Computed values

According to PBE+U, KNiW$_2$O$_8$ in P$\bar{3}$m1 has a lattice parameter a of 5.856 angstrom and a c of 7.208 angstrom.

At the PBE+U level, Mn$_3$HgOF$_6$ in P6$_3$mc shows a maximum local spin moment of 4.670 Bohr magnetons.

At the DFT-PBEsol level, TaNbCN in P3m1 (+0.75% axial strain in the [0001] direction) shows a volume of 13.3 Å³ per atom.

At the PET-OMat-S (machine-learned potential) level, NbW3C2N2 in Pmm2 shows a softest optical mode frequency at q = 0 (negative if unstable) of 153.1 cm^-1.

At the GFN1-xTB (tight binding) level, InGaN2 in P-4m2 (+2% uniaxial strain along [100]) shows a strain energy of 1.901 meV/atom and a uniaxial stress (tension positive) of 2.148 GPa.

According to PET-MAD-S 1.6 (machine-learned potential), SnAs in Fm-3m (on the lattice of SnP) has a shear modulus (VRH average) of 38.20 GPa, a VRH Young's modulus of 102.8 GPa, an elastic stiffness constant C$_{11}$ of 225.2 GPa, an elastic stiffness constant C$_{12}$ of 53.69 GPa, an elastic stiffness constant C$_{44}$ of 20.67 GPa and a ν (Hill average) of 0.345.

According to DFT-PBE, Zn$_2$GeSiN$_4$ in Pc (-1.5% axial strain in the [001] direction) has a theoretical band gap of 2.54 eV.

At the MS2 level, ReSSe in P$\bar{3}$m1 shows a DOS within ~0.2 eV of E$_F$ of 0.624 states/eV per atom.

According to DFT-PBEsol, BaCoOSe in Cmcm has a heat of formation of -1.40 eV per atom.

At the DFT (r2SCAN) level, Hf$_{11}$VO$_{24}$ in Pmm2 (remark: doubtful: it includes the strain energy of another functional's geometry) shows a heat of formation of -3.64 eV per atom.

According to MACE-MPA-0 (machine-learned potential), Cr6RuIrN2 in P4/mmm has a bulk modulus K of 244 GPa.

At the DFT-PBEsol level, Al$_4$NPAs$_2$ in R3m (at a pressure of 6 GPa) shows a volume of 17.8 Å³ per atom.